Simulation summary

vacuum-separated Hf<sub>0.5</sub>Zr<sub>0.5</sub>O<sub>2</sub> (011) slab containing 8 cation planes and constructed from the non-centrosymmetric orthorhombic structure (space group Pca2_1), polar axis: c, ordering: alternate Hf and Zr planes, adsorbate loading per face: 3 HF per 37 Å² / LDA on r2SCAN+rVV10 geometries (remark: not checked against measurements; includes the effect of the field from its faces' net charge) / slab energy in excess of the bulk crystal and free HF at 0 K, divided by the total area of both surfaces: -0.929 J/m^2 / energy with respect to the bulk monoclinic (P21/c) phase and isolated HF at 0 K: -228.5 meV per cation
a free-standing (101) film of 8 cation layers cut from polar orthorhombic (Pca21) ZrO2, polar axis c, with 2 × (OH⁻ added on the positive face and H⁺ added on the negative face) per 37 Å² cell / r2SCAN+rVV10 (remark: not checked against measurements; includes the effect of the field from its faces' net charge; it may have no barrier to the lower form; only metastable) / slab energy in excess of the bulk crystal and free H<sub>2</sub>O at 0 K, divided by the total area of both surfaces: 1.138 J/m^2 / energy with respect to the bulk monoclinic (P21/c) phase and isolated H<sub>2</sub>O at 0 K: 364.0 meV per cation / H<sub>2</sub>O uptake energy of the bare film, normalised to the number of charge pairs placed on its faces (negative if favourable): -2.326 eV / relative energy (vs. this slab's lowest-energy structure found): 16 meV per cation
vacuum-separated HfO<sub>2</sub> (001) slab containing 6 cation planes and constructed from the non-centrosymmetric orthorhombic structure (space group Pca2_1), c as the polar axis, each termination takes up 1 H<sub>2</sub>O per cell of area 26 Å², terminations named for their as-cleaved polarity / one-shot HSE06 on r2SCAN+rVV10 orbitals and geometries (remark: not checked against measurements; the film left that phase as it relaxed, and what it became depends on the search) / slab energy in excess of the bulk crystal and free H<sub>2</sub>O at 0 K, divided by the total area of both surfaces: 0.685 J/m^2 / energy with respect to the bulk monoclinic (P21/c) phase and isolated H<sub>2</sub>O at 0 K: 258.6 meV per cation
substrate-free film of 10 cation layers cut parallel to (0001) from a wurtzite-type AlN crystal (P63mc), pristine surface / r2SCAN+rVV10 (remark: not checked against measurements; unsure, as the film's gap is nearly or fully closed in r2SCAN+rVV10; includes the effect of the field from its faces' net charge) / slab energy in excess of the bulk crystal divided by the total area of both surfaces: 4.149 J/m^2 / E<sub>rel</sub> (ref. bulk WZ, P63mc): 431.6 meV per cation